formula; symmetry; method; result; measured
Si: silicon with 3 H added, structure 29455f; -; PBEsol; energy difference ΔE with respect to the starting configuration -0.40 eV; -
Tc-Co-Al compound TcCoAl4; F222; r²SCAN; calculated lowest direct bandgap 1.21 eV; -
(100)-oriented ZrTeO4 surface; P2_1/c; r2SCAN+rVV10; ionization energy 6.21 eV; -
KHTe; R3m; r2SCAN+rVV10; calculated electronic band gap 2.90 eV; -
NaScO2 (sodium scandium oxide); P6_3/mmc; r²SCAN; net magnetic moment μ 0.00 μ_B/atom; -
Ag2MoO4; Fd-3m; r²SCAN; "mass density 6.20 g/cm³; E_compound − E_competing phases -24 meV/atom; cohesive energy 4.54 eV per atom"; density 6.18 g/cm³ (cubic, 298 K)
TlSbO2; C2/m; r2SCAN with spin-orbit coupling; "VBM spin splitting (r2SCAN) 0.000 meV; valence-band-edge Rashba constant calculated with r²SCAN 0.00 eV Å; CBM spin splitting (r2SCAN) 0.000 meV; αR (CBM, r2SCAN) 0.00 eV Å; valley splitting energy at the top of the valence band with the r2SCAN meta-GGA 0.000 meV"; -
Be2PoTe; Pmc21; r2SCAN+rVV10; average volume per atom 23.6 Å³ per atom; -
Ca-La-Bi compound Ca3LaBi3; R3c; r2SCAN+rVV10; net magnetic moment μ 0.00 μ_B/atom; -
BaMgHg2S4 (barium magnesium mercury sulfide); I222; r2SCAN+rVV10; heat of formation -1.15 eV per atom; -
WTc2As; Fm-3m; r2SCAN+rVV10; "maximum atomic magnetic moment μ_max 0.38 μ_B; μ0M 0.13 T; modulus of the electron spin polarization P(EF) 54 %; magnetic energy difference ΔE = E_other − EFM (lowest-energy other order) 17.2 meV per magnetic atom"; -
(100)-oriented Ba2Pd2P2H surface; P2_1; r²SCAN; surface energy per unit area 0.49 J m⁻²; -